ordered AlSb<sub>0.5</sub>As<sub>0.5</sub> (space group P4/mmm) was studied in DFT (PBEsol) (remark: doubtful: the cell and its end members may not have kept one structure), where its mixing enthalpy with respect to Fm-3m AlAs and Fm-3m AlSb equals 65.23 meV atom⁻¹.